{"formula": "rhombohedral V3FeGaSe8", "sg": "R3m", "case": "neutral vacant Se site (next to 1 Ga and 3 V), 26-atom supercell, elemental reference states", "xc": "PET-OMat-S (machine-learned potential)", "formation enthalpy [eV]": 2.3}
{"formula": "monoclinic Ga4Al4N7P", "sg": "Cm", "case": "neutral vacant Ga site (site 2 of 4), 32-atom supercell, elemental reference states", "xc": "r2SCAN+D3(BJ)-ATM", "formation enthalpy [eV]": 6.0}
{"formula": "tetragonal TiNb2Sn", "sg": "P42/mmc", "case": "neutral vacant Sn site, 32-atom supercell, elemental reference states", "xc": "BLYP", "remark": "doubtful: it includes the strain energy of another functional's geometry", "formation enthalpy [eV]": 2.5}
{"formula": "rhombohedral Ga2B5P6Sb", "sg": "R3m", "case": "neutral Ga-on-B antisite (site 1 of 5), 42-atom supercell, elemental reference states", "xc": "optPBE-vdW", "remark": "doubtful: it includes the strain energy of another functional's geometry", "formation enthalpy [eV]": 0.1}
{"formula": "trigonal In3AlSb4", "sg": "P3m1", "case": "neutral vacant Sb site (site 4 of 4), 32-atom supercell, elemental reference states", "xc": "TPSS", "remark": "doubtful: it includes the strain energy of another functional's geometry", "formation enthalpy [eV]": 2.1}
{"formula": "orthorhombic Rb2NiAs2", "sg": "Cmcm", "case": "neutral Ni-on-As antisite, 30-atom supercell, elemental reference states", "xc": "DFT-PBEsol", "formation enthalpy [eV]": 3.3}
{"formula": "rhombohedral Tl2MnGeCl6", "sg": "R-3", "case": "neutral Ge-on-Tl antisite, 30-atom supercell, elemental reference states", "xc": "r2SCAN+rVV10", "remark": "not the ground state; doubtful: it includes the strain energy of another functional's geometry", "formation enthalpy [eV]": 3.1}
{"formula": "tetragonal CaLa2Si2", "sg": "P4/mbm", "case": "neutral vacant Si site, 30-atom supercell, elemental reference states", "xc": "PET-MAD-S 1.6 (machine-learned potential)", "formation enthalpy [eV]": 2.5}
{"formula": "monoclinic ScBi2S4Br", "sg": "C2/m", "case": "neutral vacant Bi site, 48-atom supercell, elemental reference states", "xc": "DFT-PBEsol", "remark": "doubtful: it relaxed to a cell whose proportions differ from the given one's by over 8%", "formation enthalpy [eV]": 4.1}
{"formula": "tetragonal Y2Pd3CuGa4", "sg": "P-4m2", "case": "neutral vacant Ga site (site 1 of 3), 30-atom supercell, elemental reference states", "xc": "DFT-PBEsol", "formation enthalpy [eV]": 1.4}
{"formula": "Y3Zr2N4", "sg": "P-3m1", "case": "neutral Zr vacancy, 36-atom cell, from the pure elements", "xc": "hybrid DFT (HSE06)", "remark": "doubtful: it includes the strain energy of another functional's geometry", "formation enthalpy [eV]": 4.9}
{"formula": "triclinic Mg2Nb2O7", "sg": "P-1", "case": "neutral vacant O site (site 5 of 7), 44-atom supercell, elemental reference states", "xc": "hybrid DFT (HSE06)", "formation enthalpy [eV]": 5.7}
{"formula": "rhombohedral K4CdBr6", "sg": "R-3c", "case": "neutral vacant Br site, 44-atom supercell, elemental reference states", "xc": "DFT (LDA)", "remark": "doubtful: it includes the strain energy of another functional's geometry", "formation enthalpy [eV]": 4.1}
{"formula": "Hf3TaS7Se", "sg": "P3m1", "case": "neutral S vacancy (site 4 of 7), 36-atom cell, from the pure elements", "xc": "DFT (r2SCAN)", "remark": "doubtful: it includes the strain energy of another functional's geometry", "formation enthalpy [eV]": 2.6}
{"formula": "orthorhombic Ru3CuAl6", "sg": "Amm2", "case": "neutral Al-on-Ru antisite (next to 9 Al, 4 Cu and 1 Ru), 30-atom supercell, elemental reference states", "xc": "AM05", "remark": "doubtful: it includes the strain energy of another functional's geometry", "formation enthalpy [eV]": 1.4}
{"formula": "tetragonal Cd7S5Se2", "sg": "I-4m2", "case": "neutral interstitial Se, 28-atom supercell, elemental reference states", "xc": "DFT-PBEsol", "formation enthalpy [eV]": 1.6}
{"formula": "tetragonal CaLa6Te8", "sg": "I4/mmm", "case": "neutral vacant Te site (5-fold site), 30-atom supercell, elemental reference states", "xc": "TM", "remark": "doubtful: it includes the strain energy of another functional's geometry", "formation enthalpy [eV]": 4.3}
{"formula": "trigonal Mg3Cd2ZnSe6", "sg": "P3m1", "case": "neutral vacant Mg site (site 1 of 3), 48-atom supercell, elemental reference states", "xc": "DFT-PBEsol", "formation enthalpy [eV]": 4.8}
{"formula": "tetragonal Mg2Pt6B", "sg": "P4/mmm", "case": "neutral Pt-on-Mg antisite, 36-atom supercell, elemental reference states", "xc": "r2SCAN+SOC", "formation enthalpy [eV]": 3.0}
{"formula": "trigonal Y3IrPtAgIn3", "sg": "P3", "case": "neutral interstitial In, 27-atom supercell, elemental reference states", "xc": "BEEF-vdW", "remark": "doubtful: it includes the strain energy of another functional's geometry", "formation enthalpy [eV]": 2.7}
{"formula": "CaAg2", "sg": "Imma", "case": "neutral Ag-on-Ca antisite, 24-atom cell, Ag-rich", "xc": "DFT (r2SCAN)", "formation enthalpy [eV]": 0.8}
{"formula": "Ni3GeSi2", "sg": "P21/m", "case": "neutral Ge vacancy, 24-atom cell, from the pure elements", "xc": "r2SCAN+rVV10", "formation enthalpy [eV]": 1.0}
{"formula": "trigonal WTiSi3C5", "sg": "P3m1", "case": "neutral vacant C site (next to 1 Si and 3 Ti), 40-atom supercell, elemental reference states", "xc": "hybrid DFT (HSE06)", "remark": "doubtful: it includes the strain energy of another functional's geometry", "formation enthalpy [eV]": 1.6}
{"formula": "hexagonal FrZnAs", "sg": "P63/mmc", "case": "neutral interstitial Li, 24-atom supercell, elemental reference states", "xc": "PET-MAD-S 1.6 (machine-learned potential)", "formation enthalpy [eV]": 1.2}
{"formula": "orthorhombic Ca5MgGa2", "sg": "Fmmm", "case": "neutral vacant Mg site, 32-atom supercell, elemental reference states", "xc": "DFT (r2SCAN)", "formation enthalpy [eV]": 0.5}
{"formula": "tetragonal Ir4Pt5", "sg": "I4/mmm", "case": "neutral vacant Pt site (next to 6 Ir and 6 Pt), 27-atom cell, Ir-rich growth conditions", "xc": "DFT-PBEsol", "formation enthalpy [eV]": 1.3}
{"formula": "orthorhombic MnCu14Zn", "sg": "Amm2", "case": "neutral vacant Cu site (site 6 of 7), 48-atom supercell, elemental reference states", "xc": "r2SCAN+rVV10", "remark": "doubtful: it includes the strain energy of another functional's geometry", "formation enthalpy [eV]": 1.4}
{"formula": "tetragonal Ca2Pt4ZnSn3", "sg": "P-4m2", "case": "neutral vacant Pt site (site 2 of 3), 30-atom supercell, elemental reference states", "xc": "DFT (r2SCAN)", "formation enthalpy [eV]": 0.7}
{"formula": "orthorhombic Ta2W2MoSi10", "sg": "Fmm2", "case": "neutral Mo-on-Ta antisite (site 1 of 2), 45-atom supercell, elemental reference states", "xc": "MACE-MPA-0 (machine-learned potential)", "formation enthalpy [eV]": -0.3}
{"formula": "GaAl6BN8", "sg": "F-43m", "case": "neutral N vacancy (next to 3 Al and 1 Ga), 32-atom cell, from the pure elements", "xc": "DFT-PBEsol", "formation enthalpy [eV]": 4.8}
{"formula": "monoclinic Ca2LaCu4Ga2", "sg": "C2/m", "case": "neutral vacant Ga site, 27-atom supercell, elemental reference states", "xc": "vdW-DF", "remark": "doubtful: it includes the strain energy of another functional's geometry", "formation enthalpy [eV]": 1.5}
{"formula": "BaSi2-type SrGe2", "case": "neutral interstitial Ar, 24-atom cell, Ge-rich growth conditions", "xc": "DFT (LDA)", "remark": "doubtful: it includes the strain energy of another functional's geometry", "formation enthalpy [eV]": 2.9}